DFT results

SiOCH model surface of methylated a-SiO2 (2.8 Si-CH3/nm², 1.4 OH/nm²), reaction Ru(tmm)(CO)3 → Ru(tmm)(CO)2* + CO (Ru(tmm)(CO)3 = tricarbonyl(trimethylenemethane)ruthenium) at a full inhibitor layer of (dimethylamino)dimethyl(octyl)silane (bound by SiMe2(nOct)(NMe2) + H* → SiC10H23* + C2H7N; 0.7 per nm²), 1.45 nm² supercell by r2SCAN+rVV10 (remark: one patch of a glass that a learned potential made; the slab may have a lower form) → reacting Ru-O distance at the transition state 2.85 Å, reacting Ru-C distance at the transition state 2.98 Å
bare TiN(100), reaction RuO4 → RuO3* + O* at a full inhibitor layer of bis(dimethylamino)dimethylsilane (bound by SiMe2(NMe2)2 → SiC4H12N* + C2H6N*; 1.1 per nm²), less one molecule per cell,, 1.78 nm² cell, gas at 10 Pa by transition-state theory on optB88-vdW//r2SCAN+rVV10 (remark: not checked against measurements; from a constrained structure, not a true saddle; its electronic state is in doubt; other bonds change too; with estimated vibrations) → log10 of the net rate per site in s⁻¹, ignoring competing reactions (150 °C) 4.3, log10 of the net rate per site in s⁻¹, ignoring competing reactions (250 °C) 4.3, log10 of the net rate per site in s⁻¹, ignoring competing reactions (350 °C) 4.2
Si0.5Ge0.5(100)-(2×1), with one H on each dimer atom, band of the Ge-H stretch of GeH bonded to Ge and two Si (one mode per cell) at the reacting site before the step Si-H* + HfCl4 → Si-HfCl3* + HCl, 1.2 nm² cell by PBEsol (remark: one random arrangement of the alloy) → mean length of the stretching bonds 1.547 Å
Ga-Zn-O in the amorphous phase (Ga:Zn at. ratio 1:5), O atom (neighbours Zn at 1.98 Å (which has 3 O), Zn at 1.99 Å (4 O), Zn at 2.01 Å (4 O), Zn at 2.07 Å (4 O); 2.41 Å from the defect) at an O vacancy holding two H (charge +1; as two H on metals; the missing O was bonded to 2 Ga and 1 Zn; nearest metals Ga at 1.7 Å, Zn at 1.8 Å, Ga at 2.9 Å, Zn at 3.5 Å and Zn at 3.5 Å) by HSE06 on r2SCAN geometries (remark: a learned potential made the glass; this form is never the stable one in HSE06) → net s spin on the atom (in its PAW sphere) 0.005 electrons, net p spin on the atom (in its PAW sphere) 0.120 electrons
clean (110) surface of NiAl, 0.92 nm² surface cell by rev-vdW-DF2//r2SCAN+rVV10 → work function 4.89 eV
disordered RuO2 on Ru(0001) with an OH density of 3.8 nm⁻² (ruthenium native-oxide model), reaction MoOCl4 → MoCl4* + O*, 1.57 nm² supercell by r2SCAN+rVV10 (remark: one patch of a glass that a learned potential made; the reference surface relaxed to a lower form; the surface rearranged as it relaxed) → Bader charge of the reacting Ru atom at the transition state 1.52 e, Bader charge of the reacting Mo atom at the transition state 2.22 e, Bader charge of the reacting O atom at the transition state -0.78 e
FeF + O channel of gas-phase FeOF dissociation by B2GP-PLYP-D3(BJ)//ωB97X-D3(BJ) (remark: not checked against measurements; a ground state's spin is unsure) → bond dissociation energy at 0 K 4.42 eV
Ni adatom on a free-standing 1H-WSe2 monolayer with a nearest-neighbour Se divacancy in the top layer, adsorbed from below by r2SCAN+rVV10 (remark: this method missed its lab check) → height above the sheet's mid-plane -2.59 Å
single gas-phase pair of neutral Cd and Pt atoms, energies in the center-of-mass system, collision at zero impact parameter, lowest state found by scalar-relativistic Hartree-Fock (remark: not checked against measurements; lacks spin-orbit coupling, which matters here) → distance of closest approach (at 1 eV) 2.218 Å, distance of closest approach (at 3 eV) 2.053 Å, distance of closest approach (at 10 eV) 1.801 Å, distance of closest approach (at 30 eV) 1.549 Å, distance of closest approach (at 100 eV) 1.257 Å
amorphous 4:2:3 indium-gallium-zinc oxide, O atom (bonded to 1 In, 1 Ga and 1 Zn at 1.87 to 2.04 Å), pristine, quenched model 6 by r2SCAN with semicore states (remark: such values missed their lab check; a learned potential made the glass) → quadrupole coupling C_Q of ¹⁷O 5.03 MHz
Sc-doped wurtzite GaN with Sc on 8.33% of cation sites, fully relaxed Ga44Sc4N48 supercell, one special quasi-random structure by HSE06 (remark: this method missed its lab check) → theoretical band gap (counting any defect levels) 3.38 eV
vacancy of S beside a vacancy of S across the layer in free-standing monolayer 2H-MoS2 by dielectric-dependent range-separated hybrid r2SCAN → most stable charge with Fermi level in mid gap 0.00 e, highest stable charge 1 e, lowest stable charge -1 e
the gas-phase dissociative ionization e⁻ + CpH → Cp + H⁺ + 2 e⁻, parent molecule: cyclopentadiene by ωB97M-V//ωB97X-D3(BJ) → thermochemical threshold energy at 0 K 16.89 eV
Si(100)-(2×1), with one H on each dimer atom, Ga atom (in C2H6Ga; bonded to 2 C, and to Si of the surface) of the adsorbed product of the step Si-H* + GaMe3 → Si-GaMe2* + CH4, coverage 0.85 per nm² by PBEsol ΔSCF on r2SCAN+rVV10 geometries (remark: its lab check passed, but had no case like this; its calibration, in a metal, may not carry over; the product may have lower forms) → core-level Ga 2p3/2 binding energy (from the vacuum level of the adsorbate-free surface, calibrated to one measured line) 1121.68 eV
PtAl2 (Fm-3m), 0.2 at.% Al-rich by RPBE + transition-state theory with r2SCAN vibrations (remark: the same calculation in r2SCAN missed its lab check on diffusion in compounds; a lower path may exist) → Arrhenius activation energy at 300 °C of the net-transport (not tracer) diffusivity of Al 1.35 eV, log10 of the net-transport (not tracer) diffusivity of Al in cm²/s at 100 °C -20.4, log10 of the net-transport (not tracer) diffusivity of Al in cm²/s at 300 °C -14.0, log10 of the net-transport (not tracer) diffusivity of Al in cm²/s at 400 °C -12.2
non-crystalline HfO2 with 6.7 surface OH groups per square nanometer, reaction Hf(NMe2)4 → HfC8H24N4(H)* (in which the surface's O-H bond parts, with what it took from the surface in brackets; Hf(NMe2)4 = tetrakis(dimethylamido)hafnium) at a full inhibitor layer of CF3COOH (bound by CF3COOH + OH* → C2O2F3* + H2O; 4.2 per nm²), less one molecule per cell,, 1.19 nm² supercell by r2SCAN+rVV10 (remark: not checked against measurements; from a constrained structure, not a true saddle; one patch of a glass that a learned potential made) → transition-state energy (relative to the separated reactants) -0.88 eV, activation barrier (from the adsorbed state) 0.08 eV, shift of the transition-state energy by the inhibitor (inhibited less uninhibited surface, each at its best site) 1.57 eV
gaseous In(NEtMe)2, name: bis(ethylmethylamido)indium by ωB97M-V without VV10//ωB97X-D3(BJ) → dipole moment 0.65 D
1T-HfS2 (P-3m1), germanium dopant on a sulfur site (Ge_S) by HSE06 (remark: a further charge may be stable) → highest stable charge 4 e
non-crystalline Al2O3 carrying 7.2 OH per nm² of surface, Sn atom (bonded to 4 Cl, and to O of the surface) of intact adsorbed SnCl4, 0.90 nm⁻² coverage by r2SCAN on r2SCAN+rVV10 geometries (remark: one small patch, and a learned potential made the glass; the surface is metastable, as it has a lower form) → Bader charge of Sn (ground state) 2.20 e, Bader charge of Sn (with the core hole, counting its charge) 2.36 e, adsorbate's gain of Bader electrons with the core hole (which overstates the charge transfer) 0.25
clean Si0.25Ge0.75(001)-2×1, band of the umbrella of SiH3 bonded to Si (one mode per cell) at the reacting site after the step SiH4(g) → SiH3* + H* (at the two atoms of one dimer (bare Si and bare Si)), cell area 2.5 nm² by PBEsol (remark: the product may have lower forms) → harmonic wavenumber 805 cm-1
amorphous 1:1:2 indium-gallium-zinc oxide, O atom (bonded to 1 In, 1 Ga and 2 Zn; 2.67 Å from the defect) at interstitial H (charge -1; as H on metal; nearest metals Zn at 1.7 Å, In at 1.9 Å, Zn at 3.2 Å, Ga at 3.3 Å and Ga at 3.3 Å) by LAK on r2SCAN geometries (remark: such values missed their lab check; a learned potential made the glass; usually not the lowest form at this charge) → quadrupole coupling C_Q of ¹⁷O -2.44 MHz
clean ruthenium (0001) surface, reaction Hf(NMe2)4 → C8H23HfN4* + H* (by C-H scission; Hf(NMe2)4 = tetrakis(dimethylamido)hafnium) at a full inhibitor layer of 3-hexyne (bound by hexyne → C6H9* + ½ H2; 3.2 per nm²), less one molecule per cell,, 1.57 nm² supercell by r2SCAN+rVV10 → reacting C-H distance at the transition state 1.67 Å, reacting H-Ru distance at the transition state 1.72 Å, reacting C-Ru distance at the transition state 2.44 Å
vacant O site near the boundary between non-crystalline Al2O3 and non-crystalline SiO2, 4.5 Å from interface 2 in a-SiO2, coordinated by 2 Si by HISS (remark: one site in one model; a metastable level in HSE06; the same calculation in HSE06 missed its lab check) → transition level above valence band of amorphous Al2O3 (+1/0) 3.64 eV
PH3* on Co/Si-terminated CoSi2(110) by rev-vdW-DF2 → shortest bond from adsorbate P to surface Co 2.19 Å, longest P-H bond length within the adsorbate 1.43 Å
the transition state of the gas-phase ligand exchange SiCl(CH3)3 + Si2H6 → SiHCl(CH3)2 + CH3SiH2SiH3, singlet path by ωB97X-D3(BJ) → Si-C distance (breaking bond) 2.12 Å, Si-C Mayer bond order (breaking bond) 0.59, Si-H distance (breaking bond) 1.73 Å, Si-H Mayer bond order (breaking bond) 0.35, Si-H distance (forming bond) 1.65 Å, Si-H Mayer bond order (forming bond) 0.49
defective WZ AlN ([V_cation] = 4.17% of cation sites, [V_N] = 4.17% of N sites, mutually compensating), σ = 0, Al46N46 supercell, monodomain by LDA → piezoelectric constant d33 7.5 pm/V, piezoelectric constant d31 -2.8 pm/V, piezoelectric constant d15 -2.9 pm/V, piezoelectric constant d33,f of a clamped film (along c) 5.56 pm/V
clean (110) surface of tungsten in comparison with amorphous SiO2 bearing 4.1 OH per square nanometer, initial uptake of AlCl3 after the inhibitor (dimethylamino)trimethylsilane (100 Pa; a layer with a one-molecule gap in each cell wherever it stays), 10 Pa precursor partial pressure by transition-state theory on r2SCAN+rVV10 (no better than guessing on published processes) (remark: this method missed its lab check on sticking probabilities; first steps on ideal surfaces, not a film's selectivity; one patch of a glass that a learned potential made; the reference surface relaxed to a lower form; the slab has a lower form; this approach missed its lab check on selectivity; uptake on SiO2 may be too high; uptake on W(110) may be too high) → log10 of the uptake rate on W(110) over that on SiO2 (150 °C) 0.0, log10 of the uptake rate on W(110) over that on SiO2 (250 °C) 0.0
the gas-phase dissociative ionization e⁻ + TaClBr3 → TaClBr2⁺ + Br + 2 e⁻ by r2SCAN-D4//ωB97X-D3(BJ) (remark: not checked against measurements) → thermochemical threshold energy at 0 K 11.13 eV
clean molybdenum (110) surface, reaction EtSH → C2H5S* + H* (EtSH = ethanethiol), surface cell area 1.12 nm², p = 10 Pa by transition-state theory on rev-vdW-DF2//r2SCAN+rVV10 (remark: this method missed its lab check on sticking probabilities; an upper limit; no saddle was found) → log10 of the reaction probability per collision (250 °C) 0.0
RhF⁺ + NH2⁻ channel in the electron-impact ion-pair dissociation of gas-phase RhF(NH2) by r2SCAN-D4//ωB97X-D3(BJ) (remark: not checked against measurements; a ground state's spin is unsure) → thermochemical threshold energy at 0 K 11.44 eV
amorphous In-Zn-O (In:Zn = 5:1) containing one interstitial O2 molecule, cavity-adjacent position occupied in the 0 charge state by spin-triplet O2, both O atoms uncoordinated by metal by HSE06 (relaxed in HSE06) (remark: a learned potential made the glass; not checked against measurements, and a related check on crystals missed; one site in one model) → effective correlation energy U 0.14 eV
Rh self-diffusion along the coincidence interface of Rh(111) with bcc Ta(110), matched at 6:5 surface cells, rotated by 19.5°, Ta strained by -0.4% and -2.4% by r²SCAN (remark: this method missed its lab check; an idealized interface; metastable, as the host can rebuild around the defect) → activation energy including any defect formation (along [-101]) 3.09 eV, activation energy including any defect formation (along [1-21]) 3.11 eV